Y6C2Se2S (space group C2/m) by r2SCAN => C-site V$_{zz}$ -0.13 ×10²¹ V/m², η$_{Q}$(C) 0.17, Se-site V$_{zz}$ -1.03 ×10²¹ V/m², η$_{Q}$(Se) 0.47, S-site V$_{zz}$ 0.69 ×10²¹ V/m², η$_{Q}$(S) 0.99
Zr$_{2}$RuAu (space group P4/mmm) by r2SCAN => interband ε$_{2}$ at 3 eV 13, interband ε$_{2}$ at 5 eV 11
C$_{14}$H$_{9}$LaN$_{2}$O$_{10}$ (space group P$\bar{1}$) by r²SCAN+rVV10 => nearest-neighbour bond length d(H–O) 0.97 Å, nearest-neighbour bond length d(H–C) 1.08 Å, nearest-neighbour bond length d(C–O) 1.23 Å, nearest-neighbour bond length d(N–C) 1.33 Å, d$_{NN}$(C–C) 1.39 Å, nearest-neighbour bond length d(La–O) 2.46 Å
AuV$_{2}$O$_{6}$ (space group P$\bar{1}$) by HSE06 => calculated band gap 1.59 eV